tetragonal intermetallic NbPd(110) surface (No. 123), film thickness 9.8 Å
functional: BLYP
DOS near E_F (about ±0.2 eV): 1.004 states/eV per atom

monoclinic PbSiGe16C2 (No. 6)
functional: PET-MAD-S 1.6 (machine-learned potential)
transverse wave speed c_T in a polycrystalline solid: 2.657 km/s
Debye temperature Θ_D from the average sound velocity: 317.2 K

SnPtS3Se (C2/m), neutral S-on-Se antisite, 48-atom cell, from the pure elements
functional: DFT-r2SCAN
E_form: -0.03 eV

orthorhombic BiSbSe3 (No. 31), nanosheet, thickness 1 layer
functional: DFT (LDA)
remark: doubtful
CBM depth below vacuum: 4.71 eV

Mn3TeO8 (P2), neutral O vacancy (site 1 of 4), 24-atom cell
functional: DFT-PBEsol
DOS near E_F (about ±0.4 eV): 0.293 states/eV per atom
spin polarisation in the vicinity of the Fermi level: 21.78 %
total spin magnetic moment of the cell: 20 μ_B
highest spin magnetic moment among all atomic sites: 3.099 μ_B

intermetallic Ta2W, (110)-oriented film, around 9 Å thick, {611} surface in the parent cubic setting, substitutional Mn on the outermost W sites
functional: DFT-PBEsol
mean nearest-neighbour (NN) spacing: 2.634 angstrom
vertical distance between the top and bottom atoms: 8.306 angstrom
distance from a substituent to the closest unsubstituted atom of the slab: 2.526 angstrom

AuAg4 (I4/mmm), (001) surface, 10.3 Å film
functional: DFT-HSE06
theoretical bandgap energy: 0.00 eV

Mg2NiO4 (Imma), Cu substituting for Ni, 1 in 4
functional: DFT-PBEsol
remark: doubtful: the moment doesn't fit the electron count, so bands are partly filled on this k-mesh
total spin magnetic moment of the cell: 0.788 μ_B
highest spin magnetic moment among all atomic sites: 0.319 μ_B

2H-barium nickelate (No. 194), Be_Ni center, 1 of 6 replaced
functional: DFT-HSE06
theoretical HOMO-LUMO energy gap ΔE_HL: 1.839 eV
total spin magnetic moment of the cell: 2 μ_B
highest spin magnetic moment among all atomic sites: 0.674 μ_B

tetragonal intermetallic Ag3Cu2NiSn2 (No. 115), Au_Ni center, 1 of 4 replaced
functional: DFT-PBEsol
energy of substitution: -0.22 eV

triclinic Ga2Al9InP6Sb6 (No. 1), two solute atoms near each other
functional: DFT (LDA)
remark: doubtful: it includes the strain energy of another functional's geometry
E_int of the pair (< 0 for attraction): 0.007 eV

CoPt2 (Cmcm), (001) surface, 3.8 Å film
functional: PBEsol+SOC
work function Φ: 5.46 eV

orthorhombic Zr3GeN (No. 63), C_N center, 1 of 6 replaced
functional: DFT-PBEsol
DOS near E_F (about ±0.4 eV): 0.495 states/eV per atom

zirconium aluminum arsenide Zr6AlAs2, (10-10)-oriented film, ≈13-Å-thick layer with the outermost Zr substituted by Ti, indices in the ordered crystal's lattice basis
functional: DFT-HSE06
theoretical bandgap energy: 0.00 eV

orthorhombic intermetallic TaNbNi(010) surface (No. 70), film thickness 4.2 Å
functional: MVS
DOS near E_F (about ±0.2 eV): 1.359 states/eV per atom

orthorhombic aluminum orthovanadate (AlVO4) (No. 63)
functional: GAM
cell volume per atom: 11.2 A^3/atom